formula; space group; case; functional; computed E_g [eV]
Heusler VNi2Sn; -; -; LDA; 0.00
Cu6AuAl; P-6m2, #187; -; HSE06; 0.00
MnOs2Al3; Cmmm; on the lattice of MnFe2Al3; PBEsol; 0.00
Pb2AlNbO6; Pmm2, #25; -; r2SCAN; 2.06